DFT results

At the r2SCAN-L level, PtRhCuAl3 (Pmm2) (using the PtAgCuAl3 cell parameters) shows a mean density of states in a window of roughly ±0.2 eV centred on EF of 0.479 states/eV per atom.

At the SG4 level, ZnSiAs2 (R3m) (-2% biaxial strain in the (11-20) plane) shows an average volume per atom of 21.0 Å^3/atom.